First-principles data

r²SCAN gives the orthorhombic ZnSnN2 (100) surface in Pna2_1 a surface energy of 1.65 J/m2.
the study of a defect (r2SCAN+rVV10, against HSE06's band edges) predicts that a Bi_Se center in Sc2GeSe4 in Fd-3m has a defect's formation energy in mid-gap, under the growth that favours it of 2.19 eV.
r²SCAN gives Ti3NiAl2C in Fd-3m an energy of formation of -0.75 eV/atom.
r²SCAN predicts that the (110) surface of Cu2MgSiSeS3 in Pmn21 has a surface energy of 0.34 J/m2.
r2SCAN+rVV10 gives the RbSH (101) surface in I4/m a surface energy of 0.27 J/m2.
r²SCAN predicts that GdMg2Rh in Cmcm has a bulk modulus of 65 GPa.
r2SCAN+rVV10 gives Al2SbAs in I-42d an elongation of the equilibrium shape of 1.02, a flatness of the equilibrium shape of 1, a share of the equilibrium shape on its main form of face of 59 %, a mean surface energy of the equilibrium shape of 0.87 J/m², a formation energy of a 5 nm particle of -0.225 eV per atom and a sphericity of the equilibrium shape of 0.93.
r²SCAN predicts that CsZnAlF6 in Pnma has a density of 4.38 g/cm³, an energy above competing phases of -39 meV/atom and a cohesive energy of 4.56 eV/atom.
r²SCAN predicts that the (01-12) surface of CaCu2Al in R-3m has a surface energy of 1.05 J/m2.
r²SCAN gives the Er5Pd2Te (001) surface in I4/mcm an adsorption energy of whole H2S in r2SCAN of -0.77 eV.
HSEsol gives La11Au12AlBi16 in P1 a calculated band gap of 0.20 eV.
r2SCAN+rVV10 gives the N6S5 (130) surface in C2/c a surface energy of 0.18 J/m2.
r2SCAN+D4 predicts that HfSe5 in Cmcm has an exfoliation energy of 13.8 meV/Å² and an exfoliation energy without the dispersion term of 3.95 meV/Å².
r²SCAN predicts that Cr2B3 in Cmcm has a largest atomic moment of 1.62 μB, a magnetisation of 0.00 T and a size of the spin polarisation at Fermi level of 0.00 %.
r²SCAN gives zinc-blende CoO in F-43m an energy of formation of -1.11 eV/atom. Experimentally, CoO (cubic, Fm-3m) has a formation enthalpy of -237.9 kJ/mol (298.15 K).
r²SCAN predicts that the (111) surface of RuH in Fm-3m has a work function of 5.17 eV.
r²SCAN predicts that the (301) surface of Ba11Sr4MgO16 in I4/mmm has a surface energy of 0.50 J/m2.
r²SCAN predicts that ZrNb7 in R-3m has a net moment of 0.00 μB/atom.
r²SCAN gives the Ti4O5 (001) surface in I4/m an adsorption energy of F by r2SCAN of -2.407 eV.
r2SCAN+rVV10 gives the ordered CdSnSb0.5P1.5 (40-1) surface in C2 a surface energy of 0.73 J/m2.
r²SCAN gives the Zr6ZnIn5 (010) surface in Cmmm a work function of 4.00 eV.
r2SCAN+rVV10 predicts that La2MgIn3 in Fmmm has an elongation of the equilibrium shape of 1.02, a flatness of the equilibrium shape of 1.209, a mean surface energy of the equilibrium shape of 0.97 J/m², a formation energy of a 5 nm particle of -0.378 eV per atom and a sphericity of the equilibrium shape of 0.95.
r²SCAN gives the Co8PdGe8Te7 (010) surface in P1 (nonmagnetic calculation) (remark: may be polar) a surface energy of 0.82 J/m2.
HSE gives Tl2MnCl4 in I4/mmm a calculated band gap of 4.40 eV.